Crystal	System	Functional	Remark	Minimum Cl–Co bond distance to the substrate [angstrom]	Cl-Co bond length to surface (max) [angstrom]	Δz above the uppermost heavy atom of the adsorbate-free surface [angstrom]
clean (0001) surface of cobalt	Cl atom (bonded to 3 Co of the surface) of the adsorbed product of the step HfCl4 → HfCl3* + Cl*, 1.19 nm⁻² coverage	r2SCAN+rVV10	the product may have lower forms	2.31	2.37	1.9